Simulation summary

SiHN(CH3)2 adsorbed on the Mo (321) facet | rev-vdW-DF2 | nearest surface Mo distance from adsorbate N: 2.38 Å | nearest surface Mo distance from adsorbate Si: 2.45 Å | nearest surface Mo distance from adsorbate H: 1.88 Å | length of the longest C-N bond within the adsorbed species: 1.48 Å | d_N–Si of the adsorbed species: 1.82 Å | d_Si–H of the adsorbed species: 1.70 Å